Computed values

Task: estimate the MACE-MPA-0 (machine-learned potential) result for Nb3Al2Mo4 [P-3m1].
Answer: E_f -0.11 eV per atom

Q: What does PET-OMat-S (machine-learned potential) give for Ru3PtAl4 [R-3m, rhombohedral] (biaxial ε∥ = -0.75%, (0001) plane)?
A: The E_strain is 1.910 meV/atom and the half-trace of the in-plane stress tensor (compression negative) is -2.995 GPa.

Task: estimate the SevenNet-l3i5 (machine-learned potential) result for Ge2Te2Se [Cmc21, orthorhombic] (remark: doubtful: it relaxed to a cell whose proportions differ from the given one's by over 8%; without LO-TO splitting).
Answer: ω_max(Γ) 180 1/cm

Q: What does DFT-PBEsol give for Mn3WO6 [R-3] (remark: not the ground state)?
A: The total magnetic moment per atom is 1.50 Bohr magnetons per atom.

Q: What does SCAN give for LuAgS2 [I41md, tetragonal] (at a pressure of 1.5 GPa)?
A: The hole effective mass mh* harmonically averaged over directions is 0.546 m_e.

Task: estimate the PET-MAD-S 1.6+D3(BJ) (machine-learned potential) result for Sr2SnF8 [C2/m, monoclinic].
Answer: E_f -3.62 eV per atom

Q: What does vdW-DF2 give for HgBi2 [P-3m1, trigonal]?
A: The density of electronic states g(E) within roughly 0.2 eV on either side of the Fermi level is 0.245 states/eV per atom and the mean Fermi speed is 5.878 10⁵ m/s.

Task: estimate the DFT-PBEsol result for TiNi5 [Cmmm, orthorhombic].
Answer: bulk modulus B 220 GPa